{"formula": "MgV4O5", "sg": "I4/m", "xc": "r2SCAN+U", "maximum local magnetic moment [μ_B]": 2.18, "μ_0M_s [T]": 0.00, "E(lowest non-FM order) − E(FM) [meV per magnetic atom]": -296}
{"formula": "CrB2", "sg": "Fd-3m", "xc": "GGA-PBE", "calculated density [g/cc]": 5.70, "energy above the convex hull of competing phases [meV/atom]": 458, "E_coh [eV per atom]": 5.50, "total DOS at the Fermi energy [per eV per atom]": 0.53, "measured": "CrB2 (P6/mmm): density = 5.2 g/cm³"}
{"formula": "Li2InGaTe4", "sg": "I-4", "xc": "r²SCAN", "calculated Eg^dir [eV]": 2.05}
{"formula": "Ba3GaS4Cl", "sg": "Pnma", "xc": "r2SCAN+rVV10", "formation energy from the elements [eV per atom]": -2.20}
{"formula": "Li₄As₂O₇", "sg": "C2", "xc": "r²SCAN", "calculated density [g/cc]": 2.87, "energy above the convex hull of competing phases [meV/atom]": 34, "E_coh [eV per atom]": 4.37}
{"formula": "BaPb₂TeO₆", "sg": "R3̄", "xc": "the Bethe-Salpeter equation (on r2SCAN's bands)", "BSE binding energy of the lowest singlet exciton [eV]": 0.366}
{"formula": "FeRuSi₂", "sg": "Fm3̄m", "xc": "r²SCAN", "calculated density [g/cc]": 7.77, "energy above the convex hull of competing phases [meV/atom]": 83, "E_coh [eV per atom]": 5.47, "total DOS at the Fermi energy [per eV per atom]": 0.08}
{"formula": "LaY₂MnO", "sg": "P4/mmm", "xc": "r²SCAN", "calculated density [g/cc]": 5.58, "energy above the convex hull of competing phases [meV/atom]": 110, "E_coh [eV per atom]": 4.85, "total DOS at the Fermi energy [per eV per atom]": 0.81}